monoclinic hafnium dioxide, Li<sub>i</sub>, +1 charge state, 1 × 10²⁰ defects per cm³, at 300 K within the relaxation time approximation, excluding scattering by free carriers by r2SCAN + T-matrix and Boltzmann transport (remark: this method missed its lab check on dopants that give free carriers; the defect's scattering is probably a little low; the host's anharmonic force constants fit less well than usual) → upper cutoff frequency for 50% of the cumulative phonon thermal conductivity 2.2 THz, phonon mean-free-path threshold below which 50% of heat conduction occurs 42 nm
magnesia, Nb<sub>Mg</sub>, charge state 0, 3 unpaired spins, defect concentration 1e20 cm⁻³, at 300 K in the relaxation time approximation by PBEsol (partly with r2SCAN force constants) + T-matrix and Boltzmann transport (remark: the same calculation in r2SCAN missed its lab check; leaves out scattering by the defect's spin or reorientation) → upper cutoff frequency for 50% of the cumulative phonon thermal conductivity 6.2 THz, phonon mean-free-path threshold below which 50% of heat conduction occurs 23 nm
indium(III) arsenide, indium vacancies, -3 charge state, 1 × 10²⁰ defects per cm³, at 300 K within the relaxation time approximation, excluding scattering by free carriers by HSE06 (partly with r2SCAN force constants) + T-matrix and Boltzmann transport (remark: the same calculation in r2SCAN missed its lab check on dopants that give free carriers; the defect's scattering is probably a little low; from a small supercell, whose images affect the defect strongly; a lower structure may have been missed; this charge state may not be the stable one) → upper cutoff frequency for 50% of the cumulative phonon thermal conductivity 0.73 THz, phonon mean-free-path threshold below which 50% of heat conduction occurs 410 nm
4H-silicon carbide, Pt<sub>C</sub>, 1×10²⁰ cm⁻³ defects of charge +2 on quasi-cubic C sites of the 4H lattice, at 300 K within the RTA, ignoring scattering by free carriers by r2SCAN + T-matrix and Boltzmann transport (remark: this method missed its lab check on dopants that give free carriers; the defect's scattering is probably a little low) → upper cutoff frequency for 50% of the cumulative phonon thermal conductivity 5.6 THz, phonon mean-free-path threshold below which 50% of heat conduction occurs 110 nm
gallium(III) arsenide, Sn<sub>Ga</sub>, +1 charge state, 1 × 10²⁰ defects per cm³, at 300 K within the relaxation time approximation, excluding scattering by free carriers by HSE06 (partly with r2SCAN force constants) + T-matrix and Boltzmann transport (remark: the same calculation in r2SCAN missed its lab check on dopants that give free carriers; the defect's scattering is probably a little low) → upper cutoff frequency for 50% of the cumulative phonon thermal conductivity 1.7 THz, phonon mean-free-path threshold below which 50% of heat conduction occurs 200 nm
bixbyite In2O3 (Ia-3), P on O's site, charge +1, P relaxed off the site, no free-carrier scattering, 1e20 defects/cm³, 300 K, relaxation-time approximation by PBEsol (partly with r2SCAN force constants) + T-matrix and Boltzmann transport (remark: the same calculation in r2SCAN missed its lab check on dopants that give free carriers; the defect's scattering is probably a little low) → upper cutoff frequency for 50% of the cumulative phonon thermal conductivity 1.2 THz, phonon mean-free-path threshold below which 50% of heat conduction occurs 170 nm
aluminum nitride, W<sub>Al</sub>, charge state +1, 2 unpaired electrons, free-carrier scattering neglected, defect concentration 1 × 10²⁰ cm⁻³, T = 300 K, RTA by HSE06 (partly with r2SCAN force constants) + T-matrix and Boltzmann transport (remark: the same calculation in r2SCAN missed its lab check on dopants that give free carriers; the defect's scattering is probably a little low; leaves out scattering by the defect's spin or reorientation) → upper cutoff frequency for 50% of the cumulative phonon thermal conductivity 7.1 THz, phonon mean-free-path threshold below which 50% of heat conduction occurs 45 nm
β-gallia (C2/m), Pt<sub>Ga</sub>, BTE-RTA at 300 K, defect density 1e20 cm⁻³, oct. Ga site, defect charge +1, no ph-e scattering by HSE06 (partly with r2SCAN force constants) + T-matrix and Boltzmann transport (remark: the same calculation in r2SCAN missed its lab check on dopants that give free carriers; the defect's scattering is probably a little low) → upper cutoff frequency for 50% of the cumulative phonon thermal conductivity 2.2 THz, phonon mean-free-path threshold below which 50% of heat conduction occurs 69 nm
alpha-Al2O3 (R-3c), Sc on Al's site, neutral, 1e20 defects/cm³, 300 K, relaxation-time approximation by PBEsol (partly with r2SCAN force constants) + T-matrix and Boltzmann transport (remark: the same calculation in r2SCAN missed its lab check) → upper cutoff frequency for 50% of the cumulative phonon thermal conductivity 4.4 THz, phonon mean-free-path threshold below which 50% of heat conduction occurs 51 nm
silicon, Ni<sub>i</sub>, uncharged defects at 1E20/cm3, 300 K, relaxation-time approx. by r2SCAN + T-matrix and Boltzmann transport (remark: this method missed its lab check; rough, as an atom is too loosely held to be harmonic) → upper cutoff frequency for 50% of the cumulative phonon thermal conductivity 1.9 THz, phonon mean-free-path threshold below which 50% of heat conduction occurs 520 nm
zinc-blende GeSi (F-43m), Bi on Ge's site, ordered model, charge +1, no free-carrier scattering, 1e20 defects/cm³, 300 K, relaxation-time approximation by PBEsol (partly with r2SCAN force constants) + T-matrix and Boltzmann transport (remark: the same calculation in r2SCAN missed its lab check on dopants that give free carriers; the real, disordered material conducts heat much less well) → upper cutoff frequency for 50% of the cumulative phonon thermal conductivity 1.4 THz, phonon mean-free-path threshold below which 50% of heat conduction occurs 180 nm
beta-silicon nitride, As<sub>Si</sub>, charge state -1, off-site As (interstitial–vacancy-like), free-carrier scattering neglected, defect concentration 1×10²⁰ cm⁻³, 300 K, RTA by PBEsol (partly with r2SCAN force constants) + T-matrix and Boltzmann transport (remark: the same calculation in r2SCAN missed its lab check on dopants that give free carriers; the defect's scattering is probably a little low; may not be converged in the phonon mesh; this method makes the pure crystal's conductivity far too high) → upper cutoff frequency for 50% of the cumulative phonon thermal conductivity 2.9 THz, phonon mean-free-path threshold below which 50% of heat conduction occurs 270 nm
C (Fd-3m), S on C's site, charge +1, 1 unpaired electron, no free-carrier scattering, 1e20 defects/cm³, 300 K, relaxation-time approximation by PBEsol (partly with r2SCAN force constants) + T-matrix and Boltzmann transport (remark: the same calculation in r2SCAN missed its lab check on dopants that give free carriers; leaves out scattering by the defect's spin or reorientation; from a small supercell, whose images affect the defect strongly; the force constants are rough) → upper cutoff frequency for 50% of the cumulative phonon thermal conductivity 5.2 THz, phonon mean-free-path threshold below which 50% of heat conduction occurs 1400 nm
c-boron arsenide, Sn<sub>B</sub>, +1 charge state, 1 × 10²⁰ defects per cm³, at 300 K within the relaxation time approximation, excluding scattering by free carriers by PBEsol (partly with r2SCAN force constants) + T-matrix and Boltzmann transport (remark: the same calculation in r2SCAN missed its lab check on dopants that give free carriers; from a small supercell, whose images affect the defect strongly) → upper cutoff frequency for 50% of the cumulative phonon thermal conductivity 4.2 THz, phonon mean-free-path threshold below which 50% of heat conduction occurs 220 nm
c-boron nitride, In<sub>B</sub>, uncharged defects at 1E20/cm3, 300 K, relaxation-time approx. by HSE06 (partly with r2SCAN force constants) + T-matrix and Boltzmann transport (remark: the same calculation in r2SCAN missed its lab check; from a small supercell, whose images affect the defect strongly) → upper cutoff frequency for 50% of the cumulative phonon thermal conductivity 12 THz, phonon mean-free-path threshold below which 50% of heat conduction occurs 91 nm
B3 aluminium phosphide, O<sub>i</sub>, -2 charge state, 1 × 10²⁰ defects per cm³, at 300 K within the relaxation time approximation, excluding scattering by free carriers by PBEsol (partly with r2SCAN force constants) + T-matrix and Boltzmann transport (remark: the same calculation in r2SCAN missed its lab check on dopants that give free carriers; the defect's scattering is probably a little low) → upper cutoff frequency for 50% of the cumulative phonon thermal conductivity 2.0 THz, phonon mean-free-path threshold below which 50% of heat conduction occurs 380 nm
indium(III) phosphide, F<sub>i</sub>, -1 charge state, 1 × 10²⁰ defects per cm³, at 300 K within the relaxation time approximation, excluding scattering by free carriers by r2SCAN + T-matrix and Boltzmann transport (remark: this method missed its lab check on dopants that give free carriers; the defect's scattering is probably a little low) → upper cutoff frequency for 50% of the cumulative phonon thermal conductivity 1.3 THz, phonon mean-free-path threshold below which 50% of heat conduction occurs 450 nm
germanium, Cr<sub>Ge</sub>, charge state -1, 3 unpaired electrons, free-carrier scattering neglected, defect concentration 1 × 10²⁰ cm⁻³, T = 300 K, RTA by HSE06 (partly with r2SCAN force constants) + T-matrix and Boltzmann transport (remark: the same calculation in r2SCAN missed its lab check on dopants that give free carriers; leaves out scattering by the defect's spin or reorientation; from a small supercell, whose images affect the defect strongly) → upper cutoff frequency for 50% of the cumulative phonon thermal conductivity 2.8 THz, phonon mean-free-path threshold below which 50% of heat conduction occurs 60 nm